Calculated properties

formula  symmetry  functional  formation energy [eV/atom]
Ti15Sn4TcO40  P-1  r2SCAN  -2.92
monoclinic aluminum titanium oxide Al₂Ti₇O₁₅  C2/m, No. 12  r2SCAN  -3.26
Ba3Be2ZnSi3  P-62m  r2SCAN  -0.31
CaCoAs2O7  P21/c  r2SCAN+U  -1.90
KPd3GeSi  P-6m2  r2SCAN  -0.48
tetragonal intermetallic Ti₂IrAg₂  I4/mmm, No. 139  r2SCAN  -0.37
monoclinic Al₂Ag₃Si₃BO₁₂  C2, No. 5  HSE06  -2.31
orthorhombic Ca₄NaSiS₄  Pban, No. 50  r2SCAN  -1.96